PBEsol ΔSCF on r²SCAN+rVV10 geometries predicts that bare tetragonal SrTiO3(001), TiO2-ended (remark: its lab check passed, but had no case like this; the real surface's full reconstruction is left out; its calibration, in a metal, may not carry over) has a core-level Sr 3d5/2 binding energy (interior line, about 4 Å deep, from the vacuum level, calibrated to one measured line) of 137.55 eV and a core-level Ti 2p3/2 binding energy (interior line, about 4 Å deep, from the vacuum level, calibrated to one measured line) of 461.77 eV.